DFT results

β-Ga2O3 (C2/m), rhenium at the gallium position (Re_Ga), on the Ga site with 6 O neighbours at a mean 2.00 Å, net spin 2 μB at charge +2 and 3 μB at charge +1 by r²SCAN (remark: such energies were too low in their lab check) → vertical emission energy if radiative (electron capture at charge +2) 0.96 eV, vertical photoionization energy (electron release from charge +1) 2.76 eV
monoclinic ZrO2, technetium at the zirconium position (Tc_Zr), net spin 0 μB at charge +3 and 1 μB at charge +2 by HSE06 (remark: such energies were too low in their lab check) → vertical emission energy if radiative (electron capture at charge +3) 3.69 eV
wurtzite GaN, silicon-calcium pair (Si_Ga–Ca_Ga), net spin 1 μB at charge +1 and 0 μB at charge 0 by DD-r²SCAN (remark: such values missed their lab check) → vertical emission energy if radiative (electron capture at charge +1) 2.50 eV, vertical photoionization energy (hole release from charge +1) 1.19 eV